Calculated properties

When rutile-phase TiO$_2$ containing 2 Sc in place of Ti and 1 vacant O site per 12 formula units (lowest-energy config. found, stress = 0, SG Pm, ideal rutile axes a ≤ b) is calculated with PBEsol on r²SCAN+rVV10 geometries (remark: not checked against measurements; the rutile cell can't hold a distortion that may lower it), the average a-axis dynamical effective charge of scandium is 4.23 e, the average Z*$_{bb}$(Sc) is 4.23 e, the ⟨Z*$_{cc}$⟩ of Sc is 5.15 e, the average a-axis dynamical effective charge of titanium is 5.62 e, the average Z*$_{bb}$(Ti) is 5.62 e and the ⟨Z*$_{cc}$⟩ of Ti is 6.50 e.
When a (111) superlattice of perovskite SrTiO3 and LaScO3 (1 and 1 cation planes in turn, stress-free, space group Pc, pseudocubic axes a ≤ b ≤ c) is calculated with PBEsol on r²SCAN+rVV10 geometries (remark: not checked against measurements), the average a-axis dynamical effective charge of scandium is 4.69 e, the average Z*$_{bb}$(Sc) is 4.69 e, the ⟨Z*$_{cc}$⟩ of Sc is 4.69 e, the average a-axis dynamical effective charge of titanium is 5.94 e, the average Z*$_{bb}$(Ti) is 5.92 e and the ⟨Z*$_{cc}$⟩ of Ti is 5.92 e.
We ran PBEsol on r²SCAN+rVV10 geometries on perovskite SrTiO3 with 1 Sc for Ti and 1 Nb for Ti in 4 formula units (lowest arrangement found, stress-free, space group P1, pseudocubic axes a ≤ b ≤ c) (remark: not checked against measurements) and found that its average a-axis dynamical effective charge of scandium is 4.96 e, its average Z*$_{bb}$(Sc) is 4.95 e, its ⟨Z*$_{cc}$⟩ of Sc is 5.23 e, its average a-axis dynamical effective charge of niobium is 7.10 e, its average Z*$_{bb}$(Nb) is 7.09 e and its ⟨Z*$_{cc}$⟩ of Nb is 8.00 e.